Simulation summary

Calculations on Ge1 Hf1 O8 Si2 (space group P3) with GGA-PBEsol yield an electron effective mass of 0.65 m_e.